When SiH2Cl adsorbed on Ni/Si-terminated NiSi(111) precovered with 0.6 iPr-dad per nm² (1.54 nm² cell, iPr-dad: 1,4-diisopropyl-1,4-diazabutadiene) is calculated with r2SCAN+rVV10//rev-vdW-DF2 (remark: the same calculation in rev-vdW-DF2 missed its lab check on clean surfaces), the energy of formation from SiH₄(g), HCl(g) and H₂(g) is -1.96 eV.
When randomly placed In atoms on Ru sites in RuAl (space group Pm-3m) (2.8 per 100 lattice sites, or 6% of the Ru sites) is calculated with LDA on PBEsol geometries, the DOS at EF is 0.71 states/(eV atom).
When F on O's site next to a vacancy of O in theta-Al2O3 (space group C2/m) (charge 0, spin 1/2, on the O site with 3 Al at a mean 1.83 Å and the O site with 3 Al at a mean 1.79 Å, about C1 symmetry, nucleus: Al with 2 O at 1.82 to 1.85 Å and 1 Al at 2.46 Å, with the most spin) is calculated with DD-PBE0 on HSE06 geometries (remark: the isotropic part lacks core polarization), the ²⁷Al isotropic hyperfine coupling constant is 14.2 MHz and the axial part b of the aluminum-27 hyperfine interaction (A∥ = A_iso + 2b) is 33.8 MHz.
When a Ga atom (bonded to 4 O at 1.84 to 1.89 Å) (the lower in coupling of 2 such) in amorphous In-Ga oxide (In:Ga = 1:2) (defect-free, quenched sample 4) is calculated with HSE06 on r2SCAN geometries (remark: such values missed their lab check; a learned potential made the glass), the gallium-71 quadrupolar coupling C_Q is -8.4 MHz.
When Pd on Al's site in wurtzite AlN (space group P63mc) (charge -3) is calculated with HSE06 (partly with r2SCAN force constants) + T-matrix (remark: not checked against measurements; the defect's scattering is probably a little low; a charged defect's resonance can depend on the cell's size; from a small supercell, whose images affect the defect strongly; rough, as an atom is too loosely held to be harmonic), the lowest phonon scattering resonance frequency (sharp or broad) from phase-shift analysis is 1.3 THz.
We ran DFT (LDA) on Al/Si co-doped HfO₂ (12.5/6.25 cat.%, antipolar o-phase, Pbca) with 3.12% of its O sites vacant for charge balance (fully relaxed, single Hf₂₆Al₄Si₂O₆₂ SQS) (remark: not checked against measurements) and found that its energy above the polar orthorhombic phase (Pca2_1) is -24.5 meV per formula unit.
When a single Ge impurity atom in amorphous BN with sp² bonding (lowest-energy site per supercell, averaged over supercells) is calculated with DD-PBE0 on r2SCAN geometries (remark: not checked against measurements; the glass is a bond-switching model; the guest binds to a flaw of the glass in some cells), the (2+/0) transition level above the valence band is 1.71 eV.
We ran DFT-HSE06 on the Ta_Hf-La_Hf complex in HfO₂ (space group Pca2₁, orthorhombic) (charge +1, spin 1/2, about C1 symmetry, nucleus: O with 1 O at 2.07 Å, 2 Hf at 2.08 to 2.09 Å and 1 La at 2.31 Å, with the most spin) (remark: a lower, rearranged state exists; the electron may be partly the host's own) and found that its PAW-sphere p spin population of the atom is 0.451 electrons.
When Sb-doped Σ19 (116)[11̄0] symmetric tilt grain boundary in bcc Mo (solute coverage of one atom per 0.61 nm²) is calculated with RPBE (remark: only its sign in r2SCAN was checked against measurements), the Rice-Wang change in work of separation per solute atom, solute at its most stable site on either fracture surface (negative if embrittling) is -2.08 eV.
We ran B3LYP-D4/C-PCM on the initial intermediate of aqueous F⁻ cleavage of the Si-Ge bond in Si(GeH₃)(OH)₂-GeH₃, a cluster model for SiGe (4 further explicit waters, etchant at 1 mol/L, associative path; at this point: adduct) and found that its silicon–germanium separation along the bond to the leaving group is 2.511 Å, its new-bond length d(Si–F) is 1.787 Å and its ∠(new ligand–central atom–leaving group) is 178 degrees.
When the reaction Ni(CH2CHCH2)(Cp)* → Ni(CH2CCH2)(Cp)* + H* on Ni-terminated δ-Ni2Si(100) (axes b < a < c) precovered with 5.7 CH3 per nm² (A = 1.05 nm²) is calculated with harmonic transition-state theory on r2SCAN+rVV10//rev-vdW-DF2 (remark: the same calculation in rev-vdW-DF2 missed its lab check on clean surfaces' barriers; the layer rearranges into a higher form than its reference, and a lower one may exist; any barrier to entering the layer is left out; may be too fast, as any rise to the separated fragments isn't counted), the log10(reaction probability per collision from the gas) at 300 °C, site blocking by the layer ignored is -4.4.
We ran ωB97M-V/C-PCM//B3LYP-D4 on the aqueous cleavage of the Si-O bond of SiF3-OGa(OH)2(H2O) (a cluster model of a silicate of Ga) by HF2⁻ (3 further explicit waters, etchant at 1 mol/L, associative path) (remark: this method missed its lab check; in ωB97M-V/SMD it lies below a neighboring minimum, so is no barrier from that side; includes the metal's uptake of water; the metal may hold too few waters; forms with a further bridge, which can be much lower, were left out) and found that its ΔG(TS2, 2 H transfers) vs. separated reactants at 25 °C is -37.1 kJ mol⁻¹ and its Gibbs energy ΔG of the 3-fold H-transfer transition state TS4 referenced to the separate reactants at 25 °C is -22.9 kJ mol⁻¹.
When the V_O-Ag_Zn complex in B4 ZnO (charge +2, spin 1/2, about Cs symmetry, nucleus: Zn with 4 O at 1.96 to 1.98 Å, 3.52 Å from the atom with the most spin) is calculated with DD-PBE0 on HSE06 geometries, the ⁶⁷Zn quadrupolar coupling constant CQ is 3.43 MHz and the spin density integrated over the atom's Voronoi cell is 0.005 electrons.
We ran HISS on the O-site F dopant in amorphous InGaZnO (In/Ga/Zn = 3/1/2) (taking the place of an O originally bonded to Zn 1.94 Å, Ga 1.95 Å, Zn 2.06 Å, In 2.24 Å) (remark: a learned potential made the glass; not checked against measurements; one site in one model; one of its charges may have a lower form; may include the glass's own relaxation; includes a lasting rearrangement of the glass) and found that its (1+/1-) transition level below the conduction band is -1.62 eV.
We ran HSE06 on r2SCAN geometries on a Zn atom (bonded to 4 O at 1.92 to 2.00 Å) in In-Ga-Zn oxide (amorphous, 1:4:1 metal atomic ratio) (defect-free quenched configuration #5) (remark: such values missed their lab check; a learned potential made the glass) and found that its ⁶⁷Zn quadrupole coupling constant (C_Q) is 12.9 MHz.
When Br diffusing interstitially in Al₃Sc (space group Pm3̄m, cubic) (in its equilibrium configuration Br kicks out a host Al and occupies its site, at the rate-limiting transition state for 3D diffusion, Br coordinated by 3 Al and 2 Sc, host Al displaced off-lattice) is calculated with DFT-r2SCAN, the lower vibrational energy ħω of Br perpendicular to the migration path (host atoms fixed) is 27 meV and the vibrational quantum of Br for the higher of two modes orthogonal to the reaction coordinate (rigid host) is 31 meV.
We ran optB86b-vdW on r2SCAN geometries on Mo diffusion via vacancies in Mo₃Al (space group Pm3̄n, cubic) (self-diffusion, chemical potentials bounded by the elemental phases or spontaneous vacancy formation, competing compounds not considered) (remark: the same calculation in r2SCAN missed its lab check; an upper bound; diffusion in real samples may be far faster) and found that its diffusion activation energy at the equilibrium vacancy concentration under Mo-rich conditions is 6.56 eV and its diffusion activation energy at the equilibrium vacancy concentration under Al-rich conditions is 6.25 eV.
When the reaction BCl* → B* + Cl* (decomposition of an adsorbed fragment; the group's Cl moves to a surface Ge atom that is two bonds from its site) bridging the two atoms of one dimer (Ge and Ge) on Ge-terminated Si(001)-2×1, otherwise clean (simulation cell of area 2.36 nm²) is calculated with RPBE//r2SCAN+rVV10 (remark: not checked against measurements; a state with two lone dangling bonds may have a lower, spin-polarized form; the reference surface isn't in its lowest form), the reaction energy is 1.01 eV.
When Y,H-codoped polar orthorhombic ZrO₂ (Pca2₁) with Y on 3.12% of cation sites and H on 1.56% of anion sites (stress-free, single Zr₃₁YO₆₃H special quasirandom structure, lowest-barrier path found without constraints for polarization reversal in 32 formula units) is calculated with r2SCAN+rVV10, the volume per cation at the transition state is 34.07 Å³ and the calculated band gap (at the transition state) is 4.62 eV.
When the V_N-Sc_Ga complex in wurtzite GaN (charge +2, spin 1/2, about Cs symmetry, nucleus: N with 4 Ga at 1.90 to 1.98 Å, 3.73 Å from the atom with the most spin, mean of 4 alike) is calculated with DD-PBE0 on HSE06 geometries, the ¹⁴N isotropic hyperfine coupling constant is 5.72 MHz, the axial part b of the ¹⁴N hyperfine interaction (A∥ = a_iso + 2b) is 1.79 MHz, the quadrupolar coupling constant CQ for nitrogen-14 is 0.72 MHz and the spin density integrated over the atom's Voronoi cell is 0.034 electrons.
We ran transition-state theory on HSE06//r2SCAN+rVV10 with r2SCAN+rVV10's prefactor on an isolated Mn atom on a single MoSe₂ layer (remark: the same calculation in r2SCAN+rVV10 missed its lab check on barriers; only a scale, as the barrier is under 3 kT) and found that its single-path hopping rate in the most favourable direction at 400 °C is 2.4e+11 s⁻¹.
When the ligand transfer F* + SiCl4 → Cl* + SiFCl3, which hands Cl to the added Zn atom (originally bonded to 5 F) on ZnF₂(110) slab with one more ZnF₂ unit (cell area 1.65 nm²) is calculated with r2SCAN+rVV10, the transition-state Bader charge of the reacting F atom is -0.78 e, the transition-state Bader charge of the reacting Si atom is 3.01 e and the transition-state Bader charge of the reacting Cl atom is -0.69 e.
When the reaction GeH4(g) → GeH3* + H* (dissociative adsorption; GeH3 goes to the In rest atom and H to the In adatom) at an adatom and the nearest rest atom (bare In and bare In) on clean (2×2)-reconstructed InN(0001) with indium adatoms (surface supercell of 1.30 nm²) is calculated with r2SCAN+rVV10 (remark: its electronic state is in doubt; the path was followed in a higher electronic state), the zero-point vibrational contribution to the energy of reaction, with the separated reactants as the zero of energy and the product as the final state is -0.02 eV.
We ran LAK on r2SCAN geometries on an O atom (bonded to 1 Ga and 3 Zn; 3.28 Å from the defect) at interstitial H (charge +1; as a hydroxyl; nearest metals Ga at 2.3 Å, Zn at 2.4 Å, Ga at 2.4 Å, Ga at 2.6 Å and Zn at 2.7 Å) in non-crystalline Ga-Zn oxide of metal composition Ga:Zn = 1:2 (remark: such values missed their lab check; a learned potential made the glass) and found that its C_Q (e²qQ/h) of ¹⁷O is 3.14 MHz.
We ran PBEsol on HSE06 geometries on Sc on Si's site next to interstitial O in 4H-SiC (space group P63mc) (4H polytype, charge 0, spin 1/2, on the quasi-cubic site of Si, about Cs symmetry, nucleus: Si with 1 O at 1.66 Å and 3 C at 1.84 to 1.86 Å, 2.66 Å from the atom with the most spin) (remark: the isotropic part lacks core polarization) and found that its ²⁹Si a_iso is -31.9 MHz and its ²⁹Si anisotropic HFCC A_aniso (A∥ = A_iso + 2A_aniso) is -4.36 MHz.
We ran DFT-r2SCAN on an extra Ir atom in amorphous LaAlO3 (charge 0, mean over cells' lowest sites) (remark: a learned potential made the glass) and found that its Bader charge on the Ir atom is -0.17 e and its total magnetic moment is 1 Bohr magnetons.
We ran PBE0-D3(BJ)//ωB97X-D3(BJ) on WH₂(O)F₂ + BH₃ → WH₃(O)F + BH₂F (gas-phase ligand exchange) (remark: not checked against measurements) and found that its enthalpy of reaction at 298 K is -61.4 kJ mol⁻¹.
We ran r2SCAN+rVV10 on AlMe2(OiPr) adsorbed on Ge(100)-(2×1), with one OH and one H on each dimer, and every OH on the same side of the row (undissociated, 0.78 molecules/nm²) (remark: not checked against measurements; counts from the monomer, though the vapour can be largely dimers) and found that its binding energy to the surface (negative if bound) is -1.94 eV.
We ran RPBE//r2SCAN+rVV10 on the reaction O-Hf(C5H5)(NMe2)2* + N2H4 → O-Hf(C5H5)(NMe2)(NHNH2)* + HNMe2 (co-reactant's ligand exchange; following O-H* + HfCp(NMe2)3 → O-Hf(C5H5)(NMe2)2* + HNMe2; the grafted Hf is bonded to one O of the surface) on SiO₂(101) surface (α-cristobalite) bearing 4.9 OH/nm² as single silanols (surface supercell of 1.63 nm²) (remark: not checked against measurements) and found that its adsorption energy of the reactant before it reacts (negative values mean binding) is -0.32 eV, its energy of the separated products relative to the separated reactants is -0.48 eV, its pre-desorption reaction energy, from separated reactants to adsorbed products is 0.31 eV and its desorption energy of the gaseous product is -0.80 eV.
When CH₂NH(ads) → CH₂N(ads) + H(ads) on CoSi₂(110) with mixed Co/Si termination is calculated with RPBE//rev-vdW-DF2, the activation energy (Ea) relative to the adsorbed reactant state is 1.42 eV and the transition-state energy referenced to the vapor-phase reactant is 0.10 eV.
We ran HSE06 at r2SCAN's lattice on the N_O-Li_Ga complex in β-Ga₂O₃ (charge +3, at a 4-fold site of Ga and a 3-fold site of O, C1 symmetry, local vibrational mode: the highest of 3, mainly a stretch of O-N) (remark: its lab check passed, but had no case like this) and found that its vibrational frequency in the harmonic approximation is 1508 1/cm.
When a regular Hf atom (as a self-trapping site) near the interface of HfO2/SiO2 on Si0.75Ge0.25(001) strained to Si (0.7 Å into the amorphous SiO2 from interface 2, the first interface of SiO2 with HfO2, at a site bonded to 5 O) is calculated with DFT-HSE06 (remark: one site in one model), the net spin moment, q = -1 is 1 Bohr magnetons and the highest Hirshfeld atomic spin density, on Hf, q = -1 is 0.74 Bohr magnetons.